According to HSE, MgBiTlBr6 (P-31c, trigonal) has a calculated smallest valence-to-conduction band separation at the same k-point of 3.68 eV, a calculated fundamental gap including spin–orbit effects of 2.66 eV and a calculated minimum direct band gap with spin-orbit coupling of 2.66 eV.

According to r²SCAN, Sn2Au7Ge2 (C2/m, monoclinic) has a germanium 4s occupation number per atom of 1.7, a germanium 4s band centre (filled states only, Fermi level at zero) of -8.43 eV, a germanium 4p occupation number per atom of 2.8 and a germanium 4p band centre (filled states only, Fermi level at zero) of -3.98 eV.

At the r²SCAN level, Ag4AuAl (Cmmm) shows an interband contribution to ε2 at 0.5 eV of 85, an interband contribution to ε2 at 0.75 eV of 64, an interband contribution to ε2 at 1 eV of 26, an interband contribution to ε2 at 1.25 eV of 11, an interband contribution to ε2 at 1.5 eV of 8.6 and an interband contribution to ε2 at 2 eV of 5.1.

According to HSE, IrAlNiO6 (P-31c, trigonal) has a magnitude of the largest Ni magnetic moment within atomic spheres of 1.66 μB and a magnitude of the largest Ir magnetic moment within atomic spheres of 0.78 μB.